compound, system, method, shortest adsorbate–surface O–Ti distance [angstrom], shortest donor-H-to-acceptor distance in O-H···F hydrogen bonds from the adsorbate [angstrom], maximum adsorption-induced C–O bond length change [angstrom], maximum adsorption-induced O–H bond length change [angstrom], maximum adsorption-induced C–H bond length change [angstrom]
"iPrOH adsorbed on fluorinated anatase TiO2(101), with 5.2 terminal F and 5.2 bridging F per nm²", "molecular adsorbate, areal density 0.86 nm⁻²", r²SCAN+rVV10, 2.15, 1.84, 0.045, 0.013, -0.012